First-principles data

Au4Cu4Ge [I4/mmm]; MACE-MPA-0 (machine-learned potential); minimum optical phonon frequency ω_min at the Γ point (imaginary modes negative) 20.97 1/cm
Al6 Co5 [#71], -0.8% strain applied along the [100] axis; GGA-PBEsol; cell volume per atom 12.1 Å³/atom
Li1 Os1 Sn1 V1 [#216]; r²SCAN; heat of formation -0.23 eV atom⁻¹
In2 N1 Sc6 [#225], biaxial ε_∥ = +3%, (111) plane; HSE; calculated energy gap 0.00 eV
RbCaH3 [Pm-3m], +0.8% biaxial strain in the (001) plane; HSE; calculated energy gap 4.47 eV
Mo1 Rh1 Ti2 [#123], P4/mmm atomic arrangement with 33% mixed pairs; MACE-MPA-0 (machine-learned potential); cell volume per atom 15.3 Å³/atom
ruthenia [#12], biaxial ε_∥ = -0.5%, (001) plane; WC; average DOS within approximately ±0.2 eV of the Fermi level 0.545 states/eV per atom
Te1 W2 [#12]; PET-OMat-S (machine-learned potential); cell volume per atom 19.9 Å³/atom
Cs1 F6 Rb2 Rh1 [#225]; PET-MAD-S 1.6+D3(BJ) (machine-learned potential); heat of formation -2.56 eV atom⁻¹
CdAuF5 [P-1], -2.25% biaxial strain in the (001) plane; r²SCAN; cell volume per atom 15.7 Å³/atom
Li6 Si1 [#166]; r²SCAN; ρ 0.994 g/cm³; nearest-neighbor distance averaged over all atoms 2.526 Å; lattice parameter a 4.469 Å; length of lattice vector c 20.21 Å; mean distance between the Li site and its first-shell neighbors 2.939 Å
C1 In2 S1 [#122], +4.5% strain applied along the [110] axis; GGA-PBEsol; harmonic mean of the directional hole effective masses 0.147 m0; median optical transition energy 4.211 eV; energy relative to the unstrained structure 11.60 meV/atom; σ_uniaxial (tensile > 0) 4.006 GPa
Cd3 Pu1 [#221]; r²SCAN (remark: not the ground state); heat of formation -0.09 eV atom⁻¹
Na3LaAs2 [P-3m1]; G0W0+BSE; median optical transition energy 3.251 eV
Ca2 Ir3 Si1 [#166]; HSE; average DOS within approximately ±0.2 eV of the Fermi level 0.398 states/eV per atom
C1 Cl1 P1 [#107], at 1.5 gigapascals; MS2; m_e* 0.92 m0
C4H8N10O8 [P-1], at 4.5 GPa; HSE06+D3(BJ); calculated minimum vertical band gap 3.730 eV; harmonic mean of the directional hole effective masses 3.233 m0
Ca3 In2 O6 [#139], at 3 gigapascals; r²SCAN; cell volume per atom 14.2 Å³/atom
HfTiAu2Cu2In2 [I-4]; MACE-MPA-0 (machine-learned potential); minimum optical phonon frequency ω_min at the Γ point (imaginary modes negative) 31.18 1/cm
Mn2CoS2O4 [Cm], +1.6% uniaxial strain along [010], other dimensions held; rVV10; average DOS within approximately ±0.2 eV of the Fermi level 0.406 states/eV per atom; spin polarization near E_F 89.95 %; highest spin moment of any atom 2.632 μ_B; energy relative to the unstrained structure 1.474 meV/atom; σ_uniaxial (tensile > 0) 2.428 GPa
Hf2 S2 Se4 V1 [#164]; GGA-PBEsol; magnetic moment 0.12 μ_B/atom
Ag1 Au1 Ce2 Ge2 [#156]; GGA-PBEsol; lattice parameter a 4.462 Å; length of lattice vector c 7.519 Å; ρ 9.355 g/cm³; nearest-neighbor distance averaged over all atoms 2.758 Å
Hg2 S1 Se3 Zn2 [#160]; WC; calculated energy gap 0.00 eV
AgLi8 [I4/mmm]; PET-OMat-S (machine-learned potential); cell volume per atom 18.5 Å³/atom